Task: estimate the r²SCAN+rVV10 with HSE06 band edges result for a bilayer with BiOCl on top of BiOBr.
Answer: electron barrier from BiOBr into BiOCl 0.0526 eV

Q: What does r²SCAN+rVV10 with HSE06 band edges give for an orthorhombic InS (100)/tetragonal CuInS<sub>2</sub> (110) heterostructure?
A: The hole barrier from InS into CuInS<sub>2</sub> is -1.06 eV and the electron barrier from CuInS<sub>2</sub> into InS is -0.358 eV.

Q: What does r²SCAN+rVV10 give for orthorhombic SrZnO<sub>2</sub> (101) on top of tetragonal CdZnTe<sub>2</sub> (100) [zincblende (110)]?
A: The work of separation per unit area is 0.589 J m-2, the shortest interfacial contact distance is 1.95 Å and the interface dipole potential step ΔV is -1.40 eV.

Q: What does r²SCAN+rVV10 give for face-centered cubic Al (111) on top of orthorhombic ZnSb (001), fit 2 (remark: this method failed a lab check: work of separation)?
A: The work of separation per unit area is 0.885 J m-2.

Task: estimate the HSE06 with r²SCAN's spin-orbit shift result for a bilayer with HgI<sub>2</sub> on top of BiTeI.
Answer: computed energy gap of BiTeI 1.17 eV and computed energy gap of HgI<sub>2</sub> 2.56 eV

Task: estimate the r²SCAN+rVV10 result for cubic ScAs (100) on top of B1 MgO (100) (remark: this method failed a lab check: work of separation).
Answer: work of separation per unit area 0.520 J m-2

Q: What does r²SCAN+rVV10 with HSE06 band edges give for a cubic CoSi<sub>2</sub> (110) contact to orthorhombic AlGaN<sub>2</sub> (010) [wurtzite (10-10)], fit 4 (remark: this method failed a lab check: a barrier's change between two metals on one substrate)?
A: The n-type Schottky barrier height is 1.82 eV and the p-type Schottky barrier height is 2.57 eV.

Task: estimate the r²SCAN+rVV10 with HSE06 band edges result for Au (001)/B-type pentoxide-structured Nb<sub>2</sub>O<sub>5</sub> (111).
Answer: n-type Schottky barrier height 0.807 eV

Task: estimate the r²SCAN+rVV10 result for Ni (001)/GeO<sub>2</sub> (0001) (quartz type).
Answer: interfacial separation 1.60 Å

Q: What does r²SCAN+rVV10 with HSE06 band edges give for a rhombohedral B<sub>6</sub>P (0001)/hexagonal MoTe<sub>2</sub> (0001) heterostructure?
A: The hole barrier from B<sub>6</sub>P into MoTe<sub>2</sub> is -1.79 eV and the electron barrier from MoTe<sub>2</sub> into B<sub>6</sub>P is 0.200 eV.

Q: What does r²SCAN+rVV10 give for cubic InAs (111)A on top of rhombohedral Bi<sub>2</sub>GeTe<sub>4</sub> (0001)?
A: The work of separation per unit area is 0.420 J m-2, the shortest interfacial contact distance is 2.55 Å and the interface dipole potential step ΔV is 0.158 eV.

Q: What does r²SCAN+rVV10 with HSE06 band edges give for Fm-3m NiSi2(111) on Pbcn AlTaO4(010) (remark: this method failed a lab check: a barrier's change between two metals on one substrate)?
A: The n-type Schottky barrier height is 0.305 eV and the p-type Schottky barrier height is 4.68 eV.